Calculated properties

NH$_3$ adsorbed on low-cristobalite SiO$_2$(101) with a surface NH$_2$ density of 4.9 nm⁻², molecularly adsorbed at 0.61 per nm² by r2SCAN+rVV10 (remark: the surface is metastable, as it has a lower form) => surface deformation energy 0.02 eV, adsorbate distortion energy 0.00 eV, interaction energy of adsorbate and substrate frozen in their adsorbed geometries -0.44 eV, E$_c$^nl contribution to E$_{ads}$ -0.11 eV, ΔZPE of adsorption 0.06 eV, highest harmonic wavenumber of the adsorbate 3571 1/cm